Calculated properties

| Formula | System | Method | Remark | log₁₀ k_uni,tot (s⁻¹), upper bound for one-step decomposition at T = 100 °C | log₁₀ k_uni,tot (s⁻¹), upper bound for one-step decomposition at T = 200 °C | log₁₀ k_uni,tot (s⁻¹), upper bound for one-step decomposition at T = 300 °C | log₁₀ k_uni,tot (s⁻¹), upper bound for one-step decomposition at T = 400 °C |
|---|---|---|---|---|---|---|---|
| gaseous PtF2 | 10 Pa in 100 Pa of N2 | unimolecular rate theory on ωB97M-V//PBE0-D3(BJ) | this method missed its lab check on main-group rates; spin-orbit coupling is treated only roughly | -46.1 | -34.1 | -26.3 | -20.9 |